Simulation summary

Co [P63/mmc], cleavage through a sheet of La on Co sites in the (0001) plane, 4.78 La per nm² or 1 per 4 primitive cells of the plane, neutral cell, cut between atomic planes 1.98 Å apart by PBEsol -> largest magnetic moment on any atom after rigid separation by 2.2 Å 1.82 μ_B, max. atomic magnetic moment (rigid cleavage, fully separated) 1.82 μ_B
reaction Mo(CH2CHCH2)Cp(CO)2* + H* → Mo(CH2CHCH2)(CO)2* + CpH* on Mo(111) by optB88-vdW//rev-vdW-DF2 (remark: this method puts whole depositions too far uphill) -> reaction energy relative to isolated adsorbed species, without coadsorbate interactions -0.31 eV
WBr(ad) → W(ad) + Br(ad) on the Si-terminated tetragonal WSi2(112) slab pre-dosed with 14.5 Si per nm², simulation cell of 1.24 nm² in the surface plane by harmonic transition-state theory on optB88-vdW//rev-vdW-DF2 (remark: the same calculation in rev-vdW-DF2 missed its lab check on clean surfaces' barriers; an adsorbed state may be short-lived; the barrier may be too high, as the path starts above the reactants' lowest state; the search may have missed a lower arrangement of the layer) -> 300 °C reverse rate constant per site at unit coverages, log10(k/s⁻¹) 5.5
hydroxylated rutile SnO2(110) with 4.7 terminal and 4.7 bridging OH groups per nm², reaction O-H* + Sn(iPr)(NMe2)3 → O-Sn(iPr)(NMe2)2* + HNMe2 (first ligand exchange), 1.29 nm² slab cell by r²SCAN+rVV10 (remark: sensitive to the slab's thickness) -> ZPE shift of the forward reaction barrier, from the adsorbed state 0.00 eV, ZPE(TS) − ZPE(separated reactants) 0.02 eV, change in zero-point energy on adsorption, before reaction 0.02 eV
a-InGaZnO (In:Ga:Zn = 4:1:1), O atom (bonded to 3 In and 1 Zn at 1.88 to 2.24 Å), sample 7, generated by quenching, no defect introduced by LAK on r²SCAN geometries (remark: such values missed their lab check; a learned potential made the glass) -> ¹⁷O C_Q -1.05 MHz
La,W-codoped polar orthorhombic Hf0.5Zr0.5O2 (Pca2₁) with 6.25% La and 3.12% W on the cation sites, 0 GPa, Zr15Hf14La2WO64 quasirandom supercell, single configuration by PBEsol (remark: not checked against measurements) -> BH 196 GPa, arithmetic mean of the Voigt and Reuss shear moduli 97 GPa
non-crystalline Zr2Al2O7, one H2 molecule, at one cell's bottleneck, in a ring of 2 Al, 3 Zr and 5 O atoms, centred 1.23 Å from the nearest atom of the undisturbed glass, closest contact H to O 1.71 Å by PBE0-D3(BJ) on r²SCAN+rVV10 geometries (remark: not checked against measurements; a learned potential made the glass; bonds of the glass change; for the intact gas, which may also react with the glass; one of the path's saddles is unconfirmed, so the barrier may be too low; a lower path may be missing) -> ETS − E_gas for permeation (TS: highest point of the easiest path through the glass, gas: free-gas reference state) 2.03 eV, diffusion barrier (highest point on the lowest-barrier path through the glass, relative to the lowest-energy site) 1.76 eV
chlorinated alpha-Al2O3 (0001) with 5.1 terminal Cl per nm² plus 5.1 bridging OH per nm², C atom (in C9H24HfN3; bonded to 3 H and N; one of 3 alike) of the adsorbed product of the step O-H* + Hf(NEtMe)4 → O-Hf(NEtMe)3* + HNEtMe, adsorbed at a surface density of 0.73 × 10¹⁴ per cm² by HSE06 ΔSCF on r²SCAN+rVV10 geometries (remark: not checked against measurements; the product may have lower forms) -> C 1s CLS referenced to C bonded to 3 H and N in free Hf(NMeEt)4, average of 4 like atoms 1.40 eV
a-InGaZnO (In:Ga:Zn = 1:3:6), Ga atom (with a share of the trapped electrons; neighbours O at 1.86, 1.87 and 1.96 Å; nearest metal Zn at 2.46 Å; 1.39 Å from the defect) at an O vacancy (charge 0; the missing O was bonded to 1 Ga and 3 Zn; nearest metals Ga at 1.4 Å, Zn at 1.7 Å, Zn at 1.8 Å, Zn at 2.5 Å and Zn at 3.5 Å) by LAK on r²SCAN geometries (remark: such values missed their lab check; a learned potential made the glass) -> NQCC C_Q for Ga-71 -19.3 MHz, EFG tensor asymmetry 0.65
rutile titanium dioxide [P4_2/mnm], cobalt dopant on a titanium site, charge +1, spin 1, about C1 symmetry, nucleus: O with 1 Co at 1.81 Å and 2 Ti at 2.21 to 2.23 Å, with the most spin, mean of 2 alike by DD-PBE0 on HSE06 geometries (remark: this charge is never the stable one) -> ¹⁷O isotropic hyperfine coupling constant -19.1 MHz, ¹⁷O anisotropic hfi parameter (A∥ − a)/2 -50.3 MHz, ¹⁷O NQCC -7.60 MHz, spin density integrated over the atom's Voronoi cell 0.658 electrons
tetragonal perovskite lead titanate, potassium dopant on a titanium site, using elemental reference phases for the atomic chemical potentials by rev-vdW-DF2 with HSE06 band edges (remark: not converged with the cell's size; not checked against measurements) -> formation energy with the Fermi level at midgap 6.57 eV, favored charge state for the Fermi level at the gap center -3 e
SiH3 on EtCp-precovered (1.9 nm⁻²) Ni/Si-terminated NiSi(111), simulation cell of 1.54 nm² in the surface plane by RPBE//rev-vdW-DF2 (remark: the same calculation in rev-vdW-DF2 missed its lab check on clean surfaces; the clean surface's cell may differ in width) -> adsorption energy penalty vs. the clean surface (positive = weaker binding) 0.04 eV
Ag substituting for Cu at the Σ5 (310)[001] symmetric tilt grain boundary in θ-CuAl2, 1.1 solute atoms per nm² by PBEsol + Landauer transport (remark: the same calculation in r2SCAN missed its lab check on pure metals' clean boundaries; may include another fault beside the boundary; may not be converged) -> ΔRA relative to the clean boundary 0 fΩ m², specific resistance 0.448 fΩ m², 1 − T̄ (T̄ = mean electron transmission probability) 30.0 %, Landauer conductance per unit area 0.6698 ×10¹⁵ S/m²
4H-SiC [P63mc], Cd on Si's site, 4H polytype, charge -1, spin 1/2, on the hexagonal site of Si, about C1 symmetry, nucleus: Si with 4 C at 1.85 to 1.89 Å, 1.85 Å from the atom with the most spin by r²SCAN on HSE06 geometries -> spin density integrated over the atom's Voronoi cell 0.006 electrons
amorphous ternary oxide containing indium and zinc in a mole ratio of 1 to 2, O atom (bonded to 1 In and 3 Zn; 3.09 Å from the defect) at an O vacancy holding two H (charge 0; as two H on metals; the missing O was bonded to 2 In and 2 Zn; nearest metals Zn at 1.9 Å, In at 2.4 Å, Zn at 2.6 Å, In at 2.8 Å and Zn at 3.0 Å) by r2SCAN (remark: such values missed their lab check; a learned potential made the glass) -> ¹⁷O C_Q -1.15 MHz, EFG tensor asymmetry 0.70
inward diffusion of O at γ-TiAl(110) terminated by Al, indices of the four-atom cell, the most weakly bound atom of an adsorbed layer of 4.4 O atoms/nm² (3 per cell), with the others left on the surface, from its most stable site up to 2.15 Å deep to that 2.15 to 5 Å deep by r²SCAN+rVV10 on rescaled rev-vdW-DF2 geometries (remark: not checked against measurements; the slab may have a lower magnetic state; the shallow and deep sites lie at nearly one depth; not the effective barrier, as the route passes a lower minimum that would trap the atom) -> energy of the saddle point relative to the starting site, without zero-point energy 1.04 eV
prereactive complex in the gas-phase abstraction reaction of W(CH3)6 with CH3 forming W(CH2)(CH3)5 and CH4, 2S+1 = 2 by PW6B95-D3(BJ)//ωB97X-D3(BJ) (remark: not checked against measurements) -> enthalpy change from the free reactants at 298 K -1.6 kJ/mol
(111) SrO/BaO superlattice in the rock-salt structure, cation planes per layer: 2/2, cell: stress-free, space group: R-3m, axes: pseudocubic a ≤ b ≤ c, T: 0 K, single domain, constant strain by r²SCAN+rVV10 with PBEsol's Born charges and ε∞ (remark: not checked against measurements) -> secant permittivity along the layer normal between ±1 MV/cm 27.5, induced polarization perpendicular to the layers at E = 1 MV/cm 2.34 μC cm⁻², dielectric energy density under a field of 1 MV/cm applied normal to the layers 1.16 J/cm³
system of two uncharged Lu atoms in free space, screened-to-unscreened ratio of the internuclear potential, for the lowest state found by scalar-relativistic r²SCAN (remark: not checked against measurements) -> screening function at an interatomic distance of 2.6 Å -3.77e-05
silicon (Si), substitutional germanium impurity neighboring a substitutional tellurium impurity, charge +1, spin 1/2, about C3v symmetry, nucleus: Si with 4 Si at 2.35 to 2.36 Å, 10.06 Å from the atom with the most spin, mean of 3 alike by HSE06 (remark: probably depends on the cell's size; sensitive to the k-mesh; the isotropic part lacks core polarization) -> isotropic part of the ²⁹Si hyperfine tensor -16.4 MHz, ²⁹Si anisotropic hyperfine parameter b (with A∥ = a + 2b) -0.26 MHz
cubic boron nitride, copper dopant on a boron site, charge 0, spin 1, about C2v symmetry, nucleus: Cu with 4 N at 1.79 to 1.82 Å, part of the defect and with the most spin by PBEsol on HSE06 geometries (remark: transition-metal guests' couplings missed their lab check; much of the isotropic part may be the PAW potential's error; the orbital term is left out, and may be large) -> ⁶³Cu isotropic hyperfine constant -81.5 MHz
fluorinated monoclinic HfO2(-111) with 18.3 × 10¹⁴ F atoms/cm², one impact of a neutral 50 eV Xe atom, θi = 0°, b = 1.14 Å from F at +1.0 Å and 1.30 Å from Hf at −0.5 Å relative to the top, T_slab = 0 K by r²SCAN molecular dynamics (remark: not checked against measurements; one trajectory, not a mean) -> number of the slab's bonds left broken between the atoms that remain, after relaxing 15, number of bonds created between the surviving slab atoms after relaxation 7
wurtzite-structured Al0.67Sc0.33N(0001) thin film with ruthenium (0001) top and bottom electrodes shorted together, 8 cation planes thick, ordered alloy with zigzag chains of the rarer cation, hcp Ru strained to fit the film, abrupt single-domain model, with 2/3 N added for each outermost cation at its top interface, polarized away from the top interface by r²SCAN+rVV10 (remark: the same calculation in HSE06 missed its lab check) -> electron SBH at the interface on the tail side of the polarization vector 2.42 eV, Φn (P pointing toward the interface) 1.61 eV, p-type Schottky barrier with polarisation pointing away from the interface 0.70 eV, depth of the valence-band maximum below the electrode Fermi level (P toward the interface) 1.51 eV
the aqueous cleavage of the Ge-O bond of Ge(OH)3-OGe(OH)3 (a cluster model of GeO2) by acid hydrolysis with H3O⁺, 6 further explicit waters, etchant at 1 mol/L, associative path by ωB97M-V/SMD//B3LYP-D4 (remark: this method missed its lab check; probably too high, as the hydronium must stay beside the bond) -> free energy of the pre-reaction complex with respect to the isolated reactants at 25 °C 17.5 kJ/mol, activation free energy from the separated reactants to the first transition state (Ge–O bond formation) at 25 °C 40.3 kJ/mol, ΔG for forming the first intermediate, an adduct, from the separate reactants at 25 °C 34.0 kJ/mol, relative Gibbs energy of TS2 (hydrogen transfer, 25 °C, separated reactants as zero) 38.9 kJ/mol, Gibbs energy ΔG of the 2nd intermediate (addition complex) relative to the infinitely separated reactants at 25 °C 36.4 kJ/mol, ΔG(separated reactants → H-transfer TS3) at 25 °C 41.8 kJ/mol
Ni(iPr-dad)2 adsorbed on Al/Ni-terminated NiAl(110) precovered with 7.3 CH3 per nm², 1.64 nm² cell, iPr-dad: 1,4-diisopropyl-1,4-diazabutadiene by RPBE//rev-vdW-DF2 (remark: the same calculation in rev-vdW-DF2 missed its lab check on clean surfaces) -> binding energy to the surface (negative if bound) 0.52 eV, adsorption energy penalty vs. the clean surface (positive = weaker binding) 0.07 eV
c-indium oxide, selenium dopant on an oxygen site, N↑ − N↓ equivalent to 1 μB at q = +1 and 0 μB at q = 0 by DD-r²SCAN (remark: one charge is never the lowest (negative U)) -> ΔQ (+1/0) 4.64 amu^½ Å, largest single-atom relaxation between charge states +1 and 0 0.35 Å
BaTiO3 in its perovskite form, commensurate (001) film on LaNiO3, space group P4mm, indexed on the pseudocubic cell with a ≤ b by r²SCAN+rVV10 (remark: not checked against measurements) -> average polar displacement of Ti along a 0.000 Å, b component of the average Ti polar displacement 0.000 Å, site-averaged Ti polar displacement δc 0.340 Å
iridium oxide (IrO2) [P4_2/mnm], interstitial rhodium (Rh(i)) diffusion by RPBE on r²SCAN geometries (remark: not checked against measurements) -> migration energy along [001] 0.19 eV, Em (3D) 1.67 eV, highest saddle-point energy along the Rh diffusion path relative to bulk Rh 5.17 eV
amorphous In-Zn oxide (In:Zn = 1:1), O atom (of a hydroxyl; neighbours Zn at 1.90 Å (which has 4 O), Zn at 2.03 Å (4 O), In at 2.35 Å (5 O); H at 1.002 Å; 1.0 Å from the defect) at interstitial H (charge +1; as a hydroxyl; nearest metals Zn at 2.5 Å, Zn at 2.5 Å, In at 2.7 Å, In at 3.0 Å and In at 3.0 Å), 1 eV broadening, energy scale calibrated to ZnO's measured peak by r²SCAN with a full core hole (remark: not checked against measurements; a learned potential made the glass) -> cross section at the 1st of 2 maxima in the O K-edge NEXAFS spectrum 0.75 Mb, O K-edge XANES peak height (absolute cross section, 2nd of 2 peaks) 1.74 Mb
vacant N site near the interface of Si3N4 on both polar faces of Al0.25Ga0.75N, 0.8 Å into the Al0.25Ga0.75N from interface 2, the N face, (000-1), of Al0.25Ga0.75N against Si3N4, total charge +2, reaction: H in the N vacancy → the vacancy + H on a nearby anion by r2SCAN (remark: one path at one site in one model; only H's modes are counted; not checked against measurements) -> ZPE correction to Ea,fwd with ordinary hydrogen (protium) -0.055 eV, ZPE correction to Ea,fwd with D in place of H -0.039 eV, ΔE_ZPE,rev (H) -0.179 eV, zero-point energy correction to the reverse barrier for deuterium -0.127 eV, ZPE correction to ΔE_rxn with ordinary hydrogen (protium) 0.124 eV, ΔE_ZPE (reaction, D) 0.088 eV
inward diffusion of N at the ferromagnetic Ni(111) surface, the most weakly bound atom of an adsorbed layer of 4.2 N atoms/nm² (2 per cell), with the others left on the surface, from its most stable site up to 2.15 Å deep to that 2.15 to 4.3 Å deep by RPBE on rescaled rev-vdW-DF2 geometries (remark: not checked against measurements; not the effective barrier, as the route passes a lower minimum that would trap the atom) -> energy of the saddle point relative to the starting site, without zero-point energy 1.78 eV
titanium silicon carbide (Ti3SiC2) [P6_3/mmc], added In atom, occupying a Si site after displacing its Si atom by r2SCAN -> QTAIM atomic charge q(In) -0.61 e, μ(In) 0 μ_B, relaxation volume 17.5 Å^3, shortest indium-titanium distance 2.77 Å, shortest indium-silicon distance 3.00 Å, shortest indium-carbon distance 3.59 Å